Simulation summary

2H-AlAuO₂, (101̄1) facet by r²SCAN+U+rVV10 (remark: may be polar) → γ_surf 1.63 J/m2
Cd₂CuGaTe₄ (space group I4̄2m) by HSEsol → cell volume per atom 30.2 Å3/atom
barium metatantalate (space group P3̄1m), Ba vacancy (V_{Ba}) by r²SCAN, against HSE06's band edges → donor ionization energy 4.72 eV
K₂S₇Sb₄ (space group C2/c) by HSE → theoretical band gap E_g 2.27 eV
CGe₇Hf₂₄O₆₄ (space group P4̄2m) by r²SCAN → cell volume per atom 10.7 Å3/atom
CdDy₄ (space group I4/mmm) by r²SCAN → density 8.64 g/cc, electronic density of states at the Fermi level N(E_F) 0.66 per eV per atom
SrAu2Ge2 (space group I4/mmm) by r²SCAN → line resistivity at 8 nm linewidth and 300 K (square cross-section, r2SCAN) 26.2 micro-ohm cm
C₄NbTi₅ (space group C2/m), neutral C vacancy (V_{C}) by r²SCAN → vacancy formation energy of the most electronegative element 1.36 eV, change in net spin moment caused by a single vacancy -0.48 Bohr magnetons
MgO₅Te₂ (space group Pbcn) by HSE → theoretical lowest direct bandgap 3.34 eV
ZnInGaO4 (space group P21/m) by HSE06+D3 → formation enthalpy -1.78 eV atom⁻¹
Ca₂Cu₃ (space group Cmcm) by r²SCAN → density 4.26 g/cc, formation energy with respect to competing phases 27 meV/atom, cohesive energy per atom 3.26 eV atom⁻¹, electronic density of states at the Fermi level N(E_F) 0.46 per eV per atom
Gd4Bi3 (space group I-43d) by r²SCAN+rVV10 → net spin moment 4.43 Bohr magnetons per atom